First-principles data

Formula & Case & Method & Remark & BDE at 0 K [eV] \\
\hline
gas-phase dissociation TeCl(SMe) → TeCl + SMe & - & B2GP-PLYP-D3(BJ)//ωB97X-D3(BJ) & not checked against measurements & 2.20 \\
IrCl₂ + H channel of gas-phase IrHCl₂ dissociation & - & B2GP-PLYP-D3(BJ)//ωB97X-D3(BJ) & not checked against measurements & 2.68 \\
gas-phase dissociation OEt → HCHO + CH3 & parent molecule: ethoxyl radical & B2GP-PLYP-D3(BJ)//ωB97X-D3(BJ) & not checked against measurements; a structure keeps a stray imaginary mode & 0.46 \\
the gas-phase dissociation Ru(allyl)I(CO) → RuI(CO) + allyl & - & B2GP-PLYP-D3(BJ)//ωB97X-D3(BJ) & not checked against measurements; a ground state's spin is unsure & 3.75 \\
gas-phase dissociation Se(NMe2)(OH) → Se(NMe2) + OH & - & ωB97M-V//ωB97X-D3(BJ) & not checked against measurements & 2.58 \\
gas-phase dissociation AsH(iPr) → AsH + iPr & - & B2GP-PLYP-D3(BJ)//ωB97X-D3(BJ) & not checked against measurements & 2.26 \\
Br atom loss from gaseous NiOBr to form NiO & - & r²SCAN-D4//ωB97X-D3(BJ) & not checked against measurements & 3.22 \\
the gas-phase dissociation ZrCp2Cl2 → ZrCp2Cl + Cl & - & B2GP-PLYP-D3(BJ)//ωB97X-D3(BJ) & not checked against measurements & 4.46 \\
H atom loss from gaseous IrH(PF$_3$)$_2$ to form Ir(PF$_3$)$_2$ & - & B2GP-PLYP-D3(BJ)//ωB97X-D3(BJ) & not checked against measurements & 3.13 \\
the gas-phase dissociation InMe2(iBu) → InMe(iBu) + CH3 & - & r²SCAN-D4//ωB97X-D3(BJ) & not checked against measurements & 2.43 \\
the gas-phase dissociation WFCl4 → WFCl3 + Cl & - & PBE0-D3(BJ)//ωB97X-D3(BJ) & not checked against measurements & 3.08 \\
splitting of SbO(g) into atomic antimony and atomic oxygen & - & CCSD(T)//ωB97X-D3(BJ) & not checked against measurements & 4.15 \\
gas-phase dissociation AlHMe2 → AlMe2 + H & - & B2GP-PLYP-D3(BJ)//ωB97X-D3(BJ) & not checked against measurements & 3.54 \\
dissociation of gaseous Si(SiH$_3$)F$_3$ into SiF$_3$ and SiH$_3$ & - & ωB97M-V//ωB97X-D3(BJ) & not checked against measurements & 3.60 \\
Cl atom loss from gaseous RhOCl to form RhO & - & CCSD(T)//ωB97X-D3(BJ) & not checked against measurements; some of this molecule's thresholds have a large triples correction & 3.31 \\
the gas-phase dissociation SnMeF → SnF + CH3 & - & r²SCAN-D4//ωB97X-D3(BJ) & not checked against measurements & 2.23 \\